crystal & theory & d(Ti-I) for the reacting bond of reactant 1 [Å] & MBO of the reacting Ti–I bond in reactant 1 & net charge on the Ti atom in reactant 1 by Hirshfeld partitioning [e] & internuclear distance of the reacting H–O bond in the second reactant [Å] & Mayer bond order in reactant 2 of the H–O bond involved in the reaction \\
\hline
protolytic elimination of HI from TiI4 + CH3CH2OH to form Ti(CH3CH2O)I3 in the gas phase & ωB97X-D3(BJ) & 2.49 & 1.33 & 0.17 & 0.96 & 0.98 \\